Simulation summary

Compound	Symmetry	Method	Remark	Result
DyInO3 (dysprosium indate)	R-3	HSE06	4f levels left out	calculated direct band gap 4.82 eV; calculated E_g (with SOC) 4.50 eV
CuNOF4	Cc	BSE on r2SCAN	-	oxygen K-edge XANES linear dichroic signal 13.99 Mb; BSE depth of the lowest-energy O K-edge XAS peak below the CBM 4.6 eV